Calculated properties

r2SCAN meta-GGA run on cubic CaB6 (calcium hexaboride) (Pm-3m, No. 221), (2 1 1) surface finished: surface energy σ = 2.36 J m⁻²
r2SCAN meta-GGA run on hexagonal HfTa2C2 (P63mc, No. 186) finished: mass density = 14.06 g/cm3, energy relative to competing phases = 63 meV/atom, cohesive energy = 8.29 eV per atom, DOS at EF = 0.27 per eV per atom